bare tungsten(110), reaction [C5H13O2Si]* + Ru(tmm)(CO)3 → [C5H13O2Si]Ru(tmm)(CO)2* + CO (Ru(tmm)(CO)3 = tricarbonyl(trimethylenemethane)ruthenium) at a full inhibitor layer of trimethoxy(propyl)silane (bound by Si(nPr)(OMe)3 → SiC5H13O2* + CH2O* + ½ H2; 2.0 per nm²), 1.48 nm² supercell by rev-vdW-DF2//r²SCAN+rVV10 (remark: not checked against measurements; an unconfirmed saddle) -> transition-state energy (relative to the separated reactants) 1.38 eV, activation barrier (from the adsorbed state) 1.96 eV
native copper oxide modeled as Cu2O(100) with 5.6 bridging OH nm⁻², reaction O-H* + MoO2Br2 → O-MoO2Br* + HBr, 1.43 nm² supercell by rev-vdW-DF2//r²SCAN+rVV10 (remark: r2SCAN+rVV10 missed its lab check on barriers; the path was followed in a higher electronic state) -> transition-state energy (relative to the separated reactants) -0.28 eV
OH-terminated amorphous Al2O3 (7.2 OH nm⁻²), reaction O-H* + AlMe2(OiPr) → O-AlMe2* + iPrOH (AlMe2(OiPr) = isopropoxodimethylaluminium) at a full inhibitor layer of (dimethylamino)trimethylsilane (bound by SiMe3(NMe2) + H* → SiC3H9* + C2H7N; 2.7 per nm²), 1.11 nm² supercell by HSE06-D3(BJ)//r²SCAN+rVV10 (remark: not checked against measurements; one patch of a glass that a learned potential made; the slab has a lower form; the top may be a constrained point on the way into the layer) -> transition-state energy (relative to the separated reactants) -0.35 eV, shift of the transition-state energy by the inhibitor (inhibited less uninhibited surface, each at its best site) 2.07 eV
bare ruthenium(0001), reaction Ru(tmm)(CO)3 → Ru(tmm)(CO)2* + CO* (Ru(tmm)(CO)3 = tricarbonyl(trimethylenemethane)ruthenium) at a full inhibitor layer of 1,2,4-triazole (bound by triazole → C2H3N3*; 3.8 per nm²), 1.57 nm² supercell by optB88-vdW//r²SCAN+rVV10 (remark: not checked against measurements; an unconfirmed saddle; the inhibitors move aside, over an unknown barrier) -> transition-state energy (relative to the separated reactants) 0.24 eV, activation barrier (from the adsorbed state) 1.02 eV, shift of the transition-state energy by the inhibitor (inhibited less uninhibited surface, each at its best site) 3.39 eV
OH-terminated amorphous HfO2 (6.7 OH nm⁻²), reaction HfCl4 → HfCl3* + Cl* at a full inhibitor layer of trimethoxy(propyl)silane (bound by Si(nPr)(OMe)3 + H* → SiC5H13O2* + CH4O; 2.5 per nm²), less one molecule per cell,, 1.19 nm² supercell by ωB97M-V//r²SCAN+rVV10 (remark: not checked against measurements; from a constrained structure, not a true saddle; one patch of a glass that a learned potential made) -> transition-state energy (relative to the separated reactants) -1.30 eV, activation barrier (from the adsorbed state) 0.56 eV, shift of the transition-state energy by the inhibitor (inhibited less uninhibited surface, each at its best site) 1.25 eV
OH-terminated amorphous SiO2 (4.1 OH nm⁻²), reaction O-H* + Hf(NEtMe)4 → O-Hf(NEtMe)3* + HNEtMe (Hf(NEtMe)4 = tetrakis(ethylmethylamido)hafnium) at a full inhibitor layer of (dimethylamino)trimethylsilane (bound by SiMe3(NMe2) + H* → SiC3H9* + C2H7N; 2.8 per nm²), 1.45 nm² supercell by HSE06-D3(BJ)//r²SCAN+rVV10 (remark: not checked against measurements; an unconfirmed saddle; one patch of a glass that a learned potential made; the slab has a lower form) -> transition-state energy (relative to the separated reactants) 1.20 eV, activation barrier (from the adsorbed state) 1.97 eV
TiN(100) (clean surface), reaction Ru(EtCp)(dmpd) → Ru(EtCp)* + dmpd* (Ru(EtCp)(dmpd) = (2,4-dimethylpentadienyl)(ethylcyclopentadienyl)ruthenium) at a full inhibitor layer of ethanol (bound by EtOH → C2H5O* + ½ H2; 6.7 per nm²), less one molecule per cell,, 1.78 nm² supercell by optB88-vdW//r²SCAN+rVV10 (remark: not checked against measurements; from a constrained structure, not a true saddle) -> transition-state energy (relative to the separated reactants) 5.64 eV, activation barrier (from the adsorbed state) 6.55 eV, shift of the transition-state energy by the inhibitor (inhibited less uninhibited surface, each at its best site) 5.65 eV
amorphous Si3N4 with surface densities of 4.3 NH2 and 4.3 NH per nm², reaction N-H* + Mo(NMe2)4 → N-Mo(NMe2)3* + HNMe2 (Mo(NMe2)4 = tetrakis(dimethylamido)molybdenum), 1.16 nm² supercell by r²SCAN+rVV10 (remark: this method missed its lab check on barriers; its edge-sharing tetrahedra may be unusually reactive; one patch of a glass that a learned potential made; the slab has a lower form) -> transition-state energy (relative to the separated reactants) -0.12 eV
bare molybdenum(110), reaction MoCp2H2 → C10H11Mo* + H* (by C-H scission; MoCp2H2 = bis(cyclopentadienyl)dihydridomolybdenum) at a full inhibitor layer of bis(dimethylamino)dimethylsilane (bound by SiMe2(NMe2)2 → SiC6H17N2* + ½ H2; 2.0 per nm²), 1.54 nm² supercell by rev-vdW-DF2//r²SCAN+rVV10 (remark: not checked against measurements; the inhibitors move aside, over an unknown barrier; the top may be a constrained point on the way into the layer) -> transition-state energy (relative to the separated reactants) 1.04 eV, shift of the transition-state energy by the inhibitor (inhibited less uninhibited surface, each at its best site) 3.80 eV